First-principles data

According to DFT-PBEsol, a Sb_Se center in tetragonal GdCuOSe [P4/nmm] (site fraction 1/8) (remark: doubtful) has a net spin moment of the cell of 55.67 μB and a largest spin moment on one atom of 6.832 μB. At the DFT-PBEsol level, the orthorhombic Ca2CdAsSb (1 0 0) surface [Cmc2_1] (6.6 Å slab) shows an electron affinity of 3.82 eV. At the hybrid DFT (HSE06) level, a neutral V_N center (site 8 of 8) in monoclinic ZnN6 [C2] (supercell size: 42 atoms) shows a calculated widest gap near the Fermi level of 2.450 eV, a calculated gap between filled and empty levels of 2.450 eV, a net spin moment of the cell of 1 μB and a largest spin moment on one atom of 0.203 μB. According to PET-OMAD-S (machine-learned potential), tetragonal AuAlSe2 [I-42d] has a volume of 23.9 Å³/atom. According to DFT-PBEsol, orthorhombic Zr7NbNi [Fmm2] has a density of states within about 0.4 eV of the Fermi level of 1.356 states/eV per atom. According to DFT-PBEsol, I substituting for Te in Y4C2Te [P21/m] (1 in 4) has a density of states within about 0.4 eV of the Fermi level of 0.521 states/eV per atom. At the DFT-PBEsol level, the monoclinic NaAuSe2 (1 0 0) surface [P2_1/c] (13.6 Å slab) shows a calculated band gap of 0.96 eV. At the HLE17 level, the trigonal MoVC2 (10-10) surface [P-3m1] (9.9 Å slab) shows a density of states within about 0.2 eV of the Fermi level of 0.716 states/eV per atom. According to HSEsol, trigonal La3Al4Si6 [P-3m1] has a density of states within about 0.4 eV of the Fermi level of 0.284 states/eV per atom. According to hybrid DFT (HSE06), the cubic ScZrPtPd (1 1 0) surface [F-43m] (4.6 Å slab) has a work function of 3.58 eV. According to hybrid DFT (HSE06), the (11-20) surface of Ga2Al2NP3 [P3m1] (7.3 Å film) has an ionization potential of 5.97 eV. At the PET-OMat-S (machine-learned potential) level, tetragonal Sr5MgIn4 [P4/mmm] (remark: doubtful: it relaxed to a cell whose proportions differ from the given one's by over 8%) shows a bulk modulus of 27 GPa.